{"compound": "CaMg2Bi2", "space_group": "P-3m1", "method": "DD-r2SCANH with spin-orbit coupling", "calculated electronic band gap [eV]": 0.85}
{"compound": "(001) Ba3Si2As4 surface", "space_group": "C2/c", "method": "RPBE", "H adsorption energy (RPBE) [eV]": 0.40}
{"compound": "K2Ba8O8(O2)", "space_group": "P1", "method": "r2SCAN+rVV10", "theoretical density [g/cm3]": 5.26, "ΔE vs. competing phases [meV/atom]": 80, "cohesive energy [eV per atom]": 4.84}
{"compound": "CaAsP2", "space_group": "P-1", "method": "r2SCAN", "average volume per atom [A^3/atom]": 21.3}
{"compound": "NiZr(BO3)2", "space_group": "R-3", "method": "r2SCAN+U", "formation energy from the elements [eV per atom]": -2.73}
{"compound": "CsAuSnS3", "space_group": "P4/mcc", "method": "HSE06", "calculated electronic band gap [eV]": 2.96}
{"compound": "Li3V5O8", "space_group": "R-3m", "method": "r2SCAN", "elongation of the equilibrium crystal habit": 1.017, "flatness of the Wulff polyhedron": 1, "proportion of the equilibrium particle surface occupied by the dominant facet type [%]": 99, "average surface energy γ_avg of the Wulff particle [J/m^2]": 1.19, "formation energy of a 5 nm nanoparticle [eV per atom]": -2.399, "sphericity Ψ of the equilibrium particle shape": 0.81}
{"compound": "Lu2TiO5", "space_group": "Cmcm", "method": "DD-r2SCANH with spin-orbit coupling", "calculated electronic band gap [eV]": 5.71}
{"compound": "ScPd4Au3", "space_group": "I4/mmm", "method": "r2SCAN", "formation energy from the elements [eV per atom]": -0.51}
{"compound": "(100) perovskite CaRhO3 surface", "system": "slab: large", "method": "r2SCAN", "DFT-r2SCAN adsorption energy of atomic hydrogen [eV]": -1.877}
{"compound": "CrNbSe5", "space_group": "P2_1/m", "method": "r2SCAN+rVV10", "barrier height for layer gliding [meV Å⁻²]": 5.27, "sliding barrier ΔE_slide (larger value if there are two inequivalent gaps) [meV Å⁻²]": 5.27}
{"compound": "Zn2AlO2N", "space_group": "Cmc2_1", "method": "an optimally tuned hybrid (PBE-based)", "tuned fraction of short-range exact exchange [%]": 28.0, "spread Ω of the Wannier function used in the optimal tuning [Å²]": 1.36}